{"formula": "the reaction Ti(C6H6)2(g) + Al(CH3)3(g) + 39/2 H2(g) → TiAl(s) + 15 CH4(g)", "xc": "ωB97M-V with measured sublimation enthalpies and rev-vdW-DF2's formation energy of the solid", "remark": "this method missed its lab check", "reaction enthalpy ΔH at T = 298 K [eV]": -14.88}
{"formula": "polar Pca2₁ ZrO2 with cation-site Ga and anion-site F fractions of 6.25% and 3.12% respectively", "case": "stress-free, one quasi-random Zr30Ga2O62F2 cell", "xc": "r²SCAN+rVV10", "effective coordination number of fluorine": 2.7, "mean bond length at F sites [Å]": 2.182}
{"formula": "the reaction cyclo[C(CH3)(SiCl)CHCHCHCH]* → cyclo[C(CH3)(Si)CHCHCHCH]* + Cl* on Si-terminated PtSi(011) (axes b < a < c)", "xc": "harmonic transition-state theory on optB88-vdW//rev-vdW-DF2", "remark": "the same calculation in rev-vdW-DF2 missed its lab check on barriers; the surface itself rearranges", "log10(k1/s⁻¹), forward step, T = 200 °C": 8.9, "log10(k1/s⁻¹), forward step, T = 300 °C": 9.6, "log10(k1/s⁻¹), forward step, T = 400 °C": 10.0}
{"formula": "dissociative ionization of gas-phase AsOI2 by electron impact to give AsI2⁺ + O + 2e⁻", "xc": "ωB97M-V//ωB97X-D3(BJ)", "remark": "not checked against measurements", "thermochemical reaction threshold ΔE(0 K) [eV]": 11.48}
{"formula": "regular Si-O bond near the interface of nitrided SiO2 on 4H-SiC(11-20)", "case": "0.7 Å into the amorphous SiO2 from interface 1, total charge 0, reaction: Si-O + H2O → Si-OH + H-O", "xc": "r2SCAN", "remark": "one path at one site in one model; may include a change elsewhere in the stack; only H's modes are counted; not checked against measurements", "ZPE correction to the forward barrier (H) [eV]": -0.141, "ΔZPE of the forward barrier for D [eV]": -0.100, "ZPE(transition state) − ZPE(final state) for hydrogen [eV]": -0.129, "ZPE(transition state) − ZPE(final state) for deuterium [eV]": -0.091, "reaction ZPE change, products minus reactants, with ¹H [eV]": -0.012, "ZPE correction to the reaction energy (D) [eV]": -0.009}
{"formula": "amorphous multicomponent oxide with In, Ga and Zn cations in a mole ratio of 1:1:2", "case": "O atom (bonded to 3 In and 1 Zn; 3.18 Å from the defect) at interstitial H (charge +1; as a hydroxyl; nearest metals Ga at 2.4 Å, Zn at 2.6 Å, Zn at 2.8 Å, Ga at 2.8 Å and In at 3.0 Å)", "xc": "HSE06 on r²SCAN geometries", "remark": "such values missed their lab check; a learned potential made the glass", "¹⁷O quadrupole coupling constant (C_Q) [MHz]": 2.88}
{"formula": "gas-phase dissociation AsH2(NMe2)⁻ → AsH2 + NMe2⁻", "xc": "ωB97M-V//ωB97X-D3(BJ)", "remark": "not checked against measurements; the ion is at best metastable", "D(0 K) [eV]": 1.03}
{"formula": "the gas-phase dissociative electron attachment e⁻ + Si2H5(NiPr2) → SiH3SiH2NCH(CH3)2⁻ + iPr", "case": "parent molecule: (diisopropylamino)disilane", "xc": "B2GP-PLYP-D3(BJ)//ωB97X-D3(BJ)", "remark": "not checked against measurements", "thermochemical reaction threshold ΔE(0 K) [eV]": 1.34}